alpha-OsP4 (P21/c), (010) surface, 18.7 Å film by r2SCAN+SOC => conduction band minimum below the vacuum level 4.94 eV
MgSc₃O (#221) by DFT-PBEsol => atomic volume 17.5 Å3/atom
SrCaHgP2 (Cmc21), Na substituting for Sr, 1 in 6 by DFT-HSE06 (remark: doubtful: it includes the strain energy of another functional's geometry) => substitutional energy 2.52 eV
GaIn₂As₂Sb (#164), Si-for-Ga substitution, substituted fraction x = 1/4 by HSE03 => electronic DOS in a window of about ±0.4 eV centered on the Fermi energy 0.397 states/eV per atom
RhLaBa₂ (#129), (100) surface plane, 8.2 Å thick layer by DFT-PBEsol => work function φ 2.43 eV
ZrTeS4 (P2/m), sheet, 4 layers by EV93 (remark: doubtful) => electron band mass 0.56 m_0
monoclinic Lu₂O₃ by HISS => calculated electronic band gap 6.50 eV; vs measured: Lu2O3 (cubic, Ia-3): band gap = 5.8 eV
CdCaBaSb₂ (#36), (100) surface plane, 9.4 Å thick layer by WC => conduction band minimum below the vacuum level 2.62 eV
ZnTi₃N (#63), C-for-N substitution, substituted fraction x = 1/6 by HISS => electronic DOS in a window of about ±0.4 eV centered on the Fermi energy 0.427 states/eV per atom
Ta2WTiC4 (Cmmm), neutral Ta-on-W antisite, 32-atom cell, from the pure elements by DFT-PBEsol => defect formation enthalpy ΔHf -1.51 eV
Sc4SiTe3 (I4/mmm) by DFT-PBEsol => atomic volume 23.4 Å3/atom
SnIn₂CdAs₄ (#121) by DFT-r2SCAN => C44 36.65 GPa, Poisson's ratio (Voigt–Reuss–Hill average) 0.292, longitudinal wave velocity of the polycrystalline aggregate 4.086 km/s, transverse wave speed cT in a polycrystalline solid 2.213 km/s, Debye temperature from elastic constants 240.8 K
Fe₂RuBa₃O₉ (#164) by PBEsol+DMFT => largest persistent d-electron local moment in the paramagnet 4.022 μB, largest instantaneous d-electron local moment 4.154 μB
Al₄AgTi₃ (#10) by DFT (LDA) (remark: doubtful: it includes the strain energy of another functional's geometry) => ΔEf -0.32 eV/atom
CoFeLaB₂ (#119), neutral Fe-on-Co antisite, 25-atom host supercell, chemical potentials taken from the elemental phases by PET-OMat-S (machine-learned potential) => defect formation enthalpy ΔHf 0.36 eV
RhIr₂ (#164), (0001) surface plane, 13.2 Å thick layer by DFT-r2SCAN => mean nearest-neighbour distance 2.676 Å, extent of the slab's atomic coordinates along the surface normal 10.93 Å, shortest nearest-neighbor distance 2.662 Å
Sn₈Au₄PdNi (#12) by MACE-MPA-0 (machine-learned potential) => atomic volume 23.3 Å3/atom
half-Heusler BiPdYb by DFT-PBEsol => atomic volume 24.5 Å3/atom
ZnCd₇S₇Te (#160), In-for-Cd substitution (site 4 of 7), substituted fraction x = 1/21 by SG4 => calculated ε(lowest unoccupied) − ε(highest occupied) 0.000 eV
RbLi2BiCl6 (R-3) by MACE-MPA-0 (machine-learned potential) => C44 4.79 GPa, Poisson's ratio (Voigt–Reuss–Hill average) 0.294, longitudinal wave velocity of the polycrystalline aggregate 2.881 km/s, transverse wave speed cT in a polycrystalline solid 1.555 km/s, Debye temperature from elastic constants 164.3 K
Zn₄LaMg₂ (#139), neutral La self-interstitial, supercell of 28 atoms by DFT-r2SCAN => largest displacement of a host atom 0.866 Å
PdIr₂Fe (#160), (112̄0) surface plane, 4.0 Å thick layer by HISS => magnetic moment 0.98 μB/atom
Nb₂BaO₆ (#55), Ir-for-Nb substitution, substituted fraction x = 1/8 by DFT-PBEsol => net μ_spin per cell 2 μB, maximum site-projected spin moment 0.846 μB
W₃NbS₆Te₂ (#8), neutral S-site vacancy (site 3 of 6), 24-atom host supercell, chemical potentials taken from the elemental phases by MACE-MPA-0 (machine-learned potential) (remark: doubtful: it includes the strain energy of another functional's geometry) => defect formation enthalpy ΔHf 2.90 eV